DFT results

formula  space group  system  theory  remark  net spin magnetisation per cell [μB]  highest spin moment of any atom [μB]
Mg$_{2}$ZnCd$_{3}$O$_{6}$  Cm  Ni$_\text{Cd}$ (site 2 of 3), 1 out of 6  DFT (r2SCAN)  -  2  1.560
KLiTe  P4/nmm  As$_\text{Te}$, doped at 1 in 8, biaxially strained by -1% in the (001) plane  DFT (PBEsol)  -  1  0.536
graphite (C)  P6$_{3}$/mmc  Li$_\text{C}$ (site 1 of 2), doped with 3.57% lithium  hybrid DFT (HSE06)  doubtful: the cell's symmetry or starting geometry may have kept it from a lower structure  3  0.296
Na$_{2}$TaNbO$_{6}$  R3  N$_\text{O}$ (site 1 of 2), 1 out of 18  DFT (r2SCAN)  -  1  0.606